DFT results

1. Ca4Ag2InGa(11-20) surface in #166, d_slab = 5.2 Å: HSE06 computed E_gap 0.00 eV
2. TaMo7Ga4C4 in C2/m, close pair: HSE12s (remark: doubtful: it includes the strain energy of another functional's geometry) pair association energy (negative favors association) -0.016 eV
3. PtGaSi in #129, point defect Ga_Si^0, 24-atom cell, chemical potentials of the pure elements: r2SCAN E_f -0.15 eV
4. Li2HfCl6 in R-3, sheet, 1 layer: r2SCAN+D3(BJ) ionisation energy 8.52 eV
5. BaCrS2(100) surface in #129, d_slab = 6.8 Å: PBEsol E_vac − E_F 3.24 eV
6. Na4InBr5(100) surface in #87, d_slab = 19.2 Å: HSE06 ionisation energy 4.72 eV
7. HfTi2Si2 in #127: PET-OMat-S (machine-learned potential) formation energy -0.75 eV/atom
8. Zr6Ru5Pd(001) surface in #71, d_slab = 20.7 Å: r2SCAN average nearest-neighbor distance 2.770 Å, height difference between the highest and lowest nuclei in the film 18.69 Å, minimum nearest-neighbour distance 2.627 Å